First-principles data

Q: What does PBE give for Ga₃B₂As₄Sb (space group R3m, #160) (+2% biaxial strain in the (0001) plane)?
A: The computed band gap Eg is 0.0 eV.

Q: What does PBE give for WNi (space group P4/mmm) (-2.4% biaxial strain in the (001) plane)?
A: The average volume per atom is 13 Å3/atom.

Q: What does r2SCAN give for Sc4AlN5 (space group I4/mmm) (at 10 GPa)?
A: The average volume per atom is 10 Å3/atom.

Task: estimate the LDA result for CdPb6Se2Te5 (space group R3m).
Answer: formation energy -0.2 eV/atom

Q: What does PBEsol give for Ge₃Si₃N₈ (space group R3, #146) (+2% biaxial strain in the (10-10) plane, other dimensions held)?
A: The average electron effective mass is 0.32 m₀.

Q: What does PBE+D3(BJ) give for NaMgHI2 (space group P2/m)?
A: The formation energy is -1.0 eV/atom.

Q: What does RPBE give for the manganese rhenium sulfide MnReS₄ (space group P2/m, #10)?
A: The magnetic moment per atom is 0.1 μB/atom.

Task: estimate the HSE06@PBE result for an isolated sheet of magnesium iodide MgI₂.
Answer: computed band gap Eg 4.6 eV

Task: estimate the PBE result for the hafnium titanium oxide HfTi₃O₈ (space group C222, #21) (-1% biaxial strain in the (001) plane).
Answer: computed minimum direct energy gap 2.298 eV

Task: estimate the PET-MAD-S 1.6 (machine-learned potential) result for HfTi5Si6 (space group Pmmm) (at 5 GPa).
Answer: average volume per atom 14 Å3/atom

Q: What does r2SCANh give for the gallium aluminum arsenide Ga₃AlAs₄ (space group P1, #1) (Cm order with 42% unlike pairs) (remark: doubtful: it includes the strain energy of another functional's geometry)?
A: The configurational energy (Pm ordering taken as zero) is -0.002 meV/atom.

Task: estimate the LAK result for NiAs-type MoN (-4.5% uniaxial strain along [1-100]).
Answer: computed band gap Eg 0.0 eV
Measurements on unstrained MoN (phase not stated) find a band gap of 0 eV (a metal, no gap).

Q: What does LDA give for intermetallic PtTl₄ (space group Im3̄m, #229) (at 4 GPa)?
A: The average volume per atom is 25 Å3/atom.

Task: estimate the PBEsol result for HfZr₂GeSe₈ (space group R3m, #160) (at 4 GPa).
Answer: near-Fermi-level density of states (DOS, window half-width ≈ 0.4 eV) 0.369 states/eV per atom

Q: What does PBEsol give for Li7Mg (space group P-6m2)?
A: The formation energy is 0.0 eV/atom.

Q: What does PBE give for Li3BiTe4 (space group I-42m)?
A: The ρ is 4.601 g/cc, the average distance from each atom to its closest neighbor is 2.755 Å, the cell parameter a is 6.583 Å, the c is 12.33 Å and the ⟨dNN⟩ (Bi site, 4-fold coordination) is 2.888 Å.

Q: What does r2SCAN give for AlGaP₂S₈ (space group C2, #5)?
A: The average volume per atom is 23 Å3/atom.

Task: estimate the PBE result for the gallium aluminum phosphide GaAl₂P₃ (space group P3m1, #156).
Answer: shear modulus (VRH average) 48.40 GPa, aggregate Young's modulus Y (VRH) 121.0 GPa, C11 154.1 GPa, C12 48.79 GPa and C13 39.22 GPa

Q: What does BLYP give for Fe3CoB4 (space group Pm)?
A: The near-Fermi-level density of states (DOS, window half-width ≈ 0.2 eV) is 0.704 states/eV per atom, the DOS spin polarization near EF is -74.00 % and the maximum spin magnetic moment on a single atom is 1.205 μ_B.

Task: estimate the r2SCAN result for the tantalum tungsten molybdenum phosphide Ta₂WMoP₄ (space group Pmm2, #25).
Answer: cell parameter a 3.274 Å, lattice parameter b 6.502 Å, c 5.674 Å, ρ 10.53 g/cc, average distance from each atom to its closest neighbor 2.478 Å and d_min(Mo–first shell) 2.465 Å

Q: What does PBE give for the cesium titanium phosphide CsTi₂P₂ (space group I4/mmm, #139)?
A: The near-Fermi-level density of states (DOS, window half-width ≈ 0.2 eV) is 0.631 states/eV per atom.

Task: estimate the CHGNet 0.3.0 (machine-learned potential) result for the zirconium nitride ZrN (space group P6₃/mmc, #194) (-1.5% biaxial strain in the (0001) plane, other dimensions held).
Answer: E(ε) − E(0) 9.104 meV/atom and average of the two in-plane principal stresses (tension taken as positive) -7.953 GPa

Task: estimate the PBE result for the lanthanum scandium aluminum oxide La₂ScAlO₆ (space group P4/mmm, #123) (at 8 GPa).
Answer: cell parameter a 5.466 Å, c 3.931 Å, ρ 6.303 g/cc, average distance from each atom to its closest neighbor 2.058 Å, d_min(La–first shell) 2.733 Å and longest La–X distance (X = first-shell neighbor) 2.758 Å

Task: estimate the MACE-MPA-0 (machine-learned potential) result for the vanadium nickel silicide VNiSi (space group F4̄3m, #216).
Answer: shear modulus (VRH average) 61.03 GPa, aggregate Young's modulus Y (VRH) 163.3 GPa, C11 228.8 GPa, C12 136.9 GPa, C44 73.83 GPa and Poisson's ratio (Hill) 0.338